First-principles data

| Crystal | Symmetry | Case | Method | Remark | Result |
|---|---|---|---|---|---|
| TaMoS2Se2 | P3m1 | - | PBE+D3(BJ) | - | lattice constant a 3.290 Å; lattice constant c 12.35 Å; density 7.159 g/cm³; mean distance to the nearest neighbour 2.476 Å; shortest distance from S to its first shell of neighbours 2.420 Å; longest distance from S to its first shell of neighbours 2.448 Å |
| monoclinic manganese pyrophosphate | C2/m | initial structure: C2 | MACE-MPA-0 (machine-learned potential) | not the ground state | energy relative to the C2/m structure 0.00 meV/atom |
| K2CdSe2O6 | R-3m | - | revTPSS | - | formation energy -1.3 eV/atom |
| orthorhombic Sc2Hf5ZrN2 | Amm2 | (100) biaxial strain, ε = -2.25% | DFT-PBEsol | - | longest distance from Hf to its first shell of neighbours 2.392 Å; strain normal to the (100) plane 1.641 % |